DFT results

At the r²SCAN level, In-site Sn (site 1 of 3) in Ag$_2$In [P$\bar{6}$m2] (1 out of 16) shows a substitution energy of 0.5 eV.
At the MACE-MPA-0 (machine-learned potential) level, LaRhNiSi$_2$(100) surface [I$\bar{4}$m2] (d$_{slab}$ = 4.1 Å) shows a surface formation energy of 1.3 J/m^2.
According to r²SCAN, the (110) surface of CoNi2Cu [P4/mmm] (7.0 Å film) has a workfunction of 4.7 eV.
According to DFT-LDA, the (001) surface of GeSiO4 [P-421m] (5.6 Å film) (remark: doubtful: it includes the strain energy of another functional's geometry) has a surface formation energy of 1.6 J/m^2.
At the vdW-DF level, neutral antisite As on the P sublattice (site 2 of 7) in In$_5$Al$_3$P$_7$As [R3m] (64-atom supercell, elemental reference states) (remark: doubtful: it includes the strain energy of another functional's geometry) shows a formation energy E$_f$ of 0.4 eV.
According to GGA-PBEsol, the (001) surface of YNi4P2 [P42/mnm] (7.1 Å film) has a surface formation energy of 2.0 J/m^2.
At the optB86b-vdW level, TaW$_2$Mo(010) surface [Imm2] (d$_{slab}$ = 6.7 Å) shows a theoretical energy band gap of 0.0 eV.
At the GGA-PBEsol level, Ag$_5$Cu$_3$ [C2/m] shows a ΔE$_f$ of 0.1 eV per atom.
At the rev-vdW-DF2 level, Hf4Ta3C7 [C2/m] shows a D(E) averaged from about 0.4 eV below to about 0.4 eV above E$_F$ of 0.242 states/eV per atom.
At the HSE03 level, the (110) surface of UAu2Al2 [Cmme] (4.3 Å film) (remark: not the ground state) shows a D(E) averaged from about 0.2 eV below to about 0.2 eV above E$_F$ of 0.594 states/eV per atom and a spin polarisation near the Fermi level of 0.05 %.
According to rVV10, Nb-site Ti in PdNb$_2$S$_6$ [C2/m] (1 out of 6) has a D(E) averaged from about 0.4 eV below to about 0.4 eV above E$_F$ of 0.231 states/eV per atom.
At the GGA-PBEsol level, NbCoP(100) surface [Pnma] (d$_{slab}$ = 9.1 Å) shows a surface formation energy of 3.0 J/m^2.
According to BEEF-vdW, HfTiNbMn$_3$ [I4/mmm] has a net magnetic moment μ of 0.2 μ_B/atom.
At the r²SCAN+D3(BJ) level, a two-dimensional crystal of Hf$_2$ZrSnS$_8$ [Pm] (number of layers: 2) shows an E$_{vac}$ − E$_{CBM}$ of 5.7 eV.
According to r²SCAN, NiAg$_8$ [I4/mmm] has an a-axis length of 8.612 Å and a length of lattice vector c of 4.000 Å.
According to r²SCAN, a neutral missing Pd atom (site 1 of 4) in Pd$_9$AuSn$_2$ [P4/mmm] (supercell size: 24 atoms) has a D(E) averaged from about 0.4 eV below to about 0.4 eV above E$_F$ of 0.673 states/eV per atom.
According to HSE, Zn substituting for Cd in MgCd2HgTe4 [Amm2] (1 in 8) has a theoretical max. energy gap near E$_F$ of 1.204 eV and a theoretical ε(lowest unoccupied) − ε(highest occupied) of 1.204 eV.
When ZnO (P63mc) is measured, the ionisation energy is 8 eV (approximate). At the HSE level, the (11-20) surface of ZnO [R3m] (9.7 Å film) shows an ionization energy of 6.9 eV.
According to r²SCAN, In-site Pb in LiInSi$_2$O$_6$ clinopyroxene (1 out of 4) has a total magnetization of the cell of 1 Bohr magnetons and a max. atomic spin moment m$_s$ of 0.202 Bohr magnetons.
At the HSE level, YRhAuAg [Pmmm] (remark: doubtful) shows a D(E) averaged from about 0.4 eV below to about 0.4 eV above E$_F$ of 0.157 states/eV per atom.
According to r²SCAN+D4, a two-dimensional crystal of BiSbTe$_3$ [R3m] (number of layers: 3) has a theoretical energy band gap of 0.6 eV.
At the r²SCAN+rVV10 level, GaAlPSb(010) surface [Cm] (d$_{slab}$ = 10.2 Å) shows a surface formation energy of 0.7 J/m^2.
According to PET-MAD-S 1.6 (machine-learned potential), N substituting for C (site 4 of 4) in Hf5Ta2C7 [C2/m] (1 in 21) has a substitution energy of -2.0 eV.
According to GGA-PBEsol, Al-site Si (next to 4 Co and 4 Ni) in CoNi$_3$Al$_2$ [P4mm] (1 out of 8) has a substitution energy of -0.5 eV.